Computed values

According to DD-PBE0 on HSE06 geometries, a vanadium-on-Si substitution next to a F-on-C substitution in 4H-carborundum (4H polytype, charge -1, spin 3/2, on the hexagonal site of Si and the quasi-cubic site of C, about Cs symmetry, nucleus: Si with 4 C at 1.84 to 1.91 Å, 3.17 Å from the atom with the most spin, mean of 2 alike) (remark: the isotropic part lacks core polarization) has a Si-29 contact hyperfine constant of -8.64 MHz and a ²⁹Si dipolar hyperfine coupling T (A∥ = a_iso + 2T) of -0.70 MHz.